Calculated properties

compound	space group	functional	result
tetragonal IrPt3Zn4	P4/mmm, No. 123	r²SCAN	Drude plasma frequency 6.69 eV; square root of the mean-square Fermi velocity 9.12 ×10⁵ m/s; ρλ 10.5 ×10⁻¹⁶ Ω m²; smallest principal plasma frequency 6.67 eV; max. plasma freq. 6.74 eV; product of bulk resistivity and mean free path (ρ0λ) along the optimal axis 10.4 ×10⁻¹⁶ Ω m²
1T-NbSe2	P-3m1, No. 164	r2SCAN+rVV10	reflectance dip wavelength 470 nm; R_min at the reflectivity dip 23 %
monoclinic ordered CaSe0.2S0.8	C2/m, No. 12	HSE	calculated smallest direct band-gap energy Eg,dir 3.70 eV; calculated energy gap including spin-orbit interaction 3.18 eV
hexagonal Mg2Ni3Rh	P6_3/mmc, No. 194	r²SCAN	magnetic moment at the Ni site 0.47 μB; magnetic moment at the Rh site 0.31 μB
monoclinic NiPt2O2(AsO4)	C2/c, No. 15	r2SCAN+U	abs(CQ) for As 137 MHz; highest NQR transition frequency for As 70.3 MHz
La4Sb2N2S	C2/m	r2SCAN+rVV10	ΔHf -1.68 eV atom⁻¹
tetragonal V2CuSb3	P-4m2, No. 115	r²SCAN	spontaneous magnetization 0.22 T; spin polarization at the Fermi level -56 %
Y3AlN2	P63/mmc	r²SCAN	real part of the dielectric function at 633 nm -3.1; ε″(633 nm) 10
Ba4AgAu	P4/mmm	r²SCAN	energy width ΔE of the hyperbolic window 0.00 eV; avg. Im ε_inter for λ from 800 to 2500 nm 23
monoclinic La2PdAu	P2_1/m, No. 11	r²SCAN	resistivity–mean free path product along the worst axis 17.1 ×10⁻¹⁶ Ω m²
NiUO4	Imma	r2SCAN+U	conduction-band density-of-states effective mass 10 m₀; 300 K effective density of conduction-band states NC 7.9e+20 cm⁻³; separation between the lowest conduction band and the next one of the same spin 0.00 eV; valence-band hole effective mass 3.3 m₀; valence-band density-of-states effective mass 3.8 m₀; hole effective density of states (Nv) at 300 K 1.8e+20 cm⁻³
orthorhombic RbSb(SO4)F2	Pna2_1, No. 33	r²SCAN	ΔHf -2.01 eV atom⁻¹
C5N5S3Cl	P21/c	r2SCAN+rVV10	shortest C–N bond length 1.16 Å; shortest N–S bond length 1.63 Å; shortest C–Cl bond length 1.71 Å; shortest C–S bond length 1.72 Å
monoclinic Cs2InPuBr6	P2_1/c, No. 14	r2SCAN+U	formation energy relative to the convex hull 9 meV per atom; density 4.40 g cm⁻³
AuGa5Te8	P-42m	r2SCAN+rVV10	mean Au Bader volume 28.7 Å^3; mean Ga Bader volume 18.3 Å^3; mean Te Bader volume 38.1 Å^3
Sr3HfRuO7	I4mm	r²SCAN	g(EF) 0.22 per eV per atom
tetragonal Cd4MnSe5	I-4, No. 82	r2SCAN+rVV10	formation energy relative to the convex hull 9 meV per atom; cohesive energy per atom 2.99 eV atom⁻¹; density 5.40 g cm⁻³
orthorhombic Cs4AtCl3	Cmmm, No. 65	r2SCAN+rVV10	ΔHf -2.09 eV atom⁻¹
tetragonal ordered Cs2Te0.8Se0.2	I4/m, No. 87	r2SCAN+rVV10	ΔHf -1.25 eV atom⁻¹
cubic Ba2CoPaO6	Fm-3m, No. 225	r2SCAN+U	EFG Vzz (Ba) 0.00 ×10²¹ V/m²; EFG Vzz (Co) 0.00 ×10²¹ V/m²; EFG Vzz (Pa) 0.00 ×10²¹ V/m²; EFG Vzz (O) 5.10 ×10²¹ V/m²; ηQ(O) 0.00; abs(CQ) for O 3.15 MHz
tetragonal ordered Sr0.5Ca0.5SiP2	I-4, No. 82	r2SCAN shifted to the HSE06 gap	ordinary index no at 589 nm (E ⊥ c) 3.30; index of refraction along c at a wavelength of 589 nm 3.05
rhombohedral Ni(NO3)2	R-3, No. 148	r2SCAN+U	stiffness coefficient c11 84.1 GPa; stiffness coefficient c12 31.5 GPa; stiffness coefficient c13 30.4 GPa; stiffness coefficient c33 111 GPa; stiffness coefficient c44 18.5 GPa; stiffness coefficient c14 -6.1 GPa
MoRhIr4	Cmmm	r²SCAN	volume-normalised absorption cross-section of a small spherical particle in water over 400–700 nm 6.7 μm²/μm³; volume-normalised absorption cross-section of a small spherical particle in water over 700–1350 nm 2.1 μm²/μm³
monoclinic Cs3LaEr2Se6	C2/m, No. 12	r2SCAN+rVV10	electron mass parallel to the b-axis 0.47 m₀; me* at 6° from a 0.48 m₀; electron effective mass in a direction tilted 6 degrees from the perpendicular to the ab plane 0.58 m₀
Cr2Pd9Bi	P4/mmm	r²SCAN	g(EF) 0.99 per eV per atom
C17H10N2O4	P-1	r2SCAN+rVV10	ΔHf -0.21 eV atom⁻¹
monoclinic Zr2TiSnO8	P2, No. 3	r2SCAN with spin–orbit coupling	spin splitting ΔEVB 0.00 meV; conduction-electron spin splitting 21 meV
orthorhombic Pt5Cu6Ag	Cmmm, No. 65	r²SCAN	perceptual lightness L* 81; a* (CIELAB colour) 3; CIELAB b* 2; chroma in the CIE L*a*b* colour space 3
tetragonal RbHgF	P4/nmm, No. 129	r²SCAN	Eg (r2SCAN, no SOC) 1.45 eV
triclinic C10H10OS	P-1, No. 2	r2SCAN+rVV10	abs(CQ) for S 47.6 MHz; highest NQR transition frequency for S 25.0 MHz
ScCoB2	Pnma	r²SCAN	Drude plasma frequency 1.83 eV; square root of the mean-square Fermi velocity 2.42 ×10⁵ m/s; ρλ 38.1 ×10⁻¹⁶ Ω m²; smallest principal plasma frequency 1.47 eV; max. plasma freq. 2.17 eV; product of bulk resistivity and mean free path (ρ0λ) along the optimal axis 29.9 ×10⁻¹⁶ Ω m²
cubic Mg2Cu6Al5	Pm-3, No. 200	r²SCAN	g(EF) 0.23 per eV per atom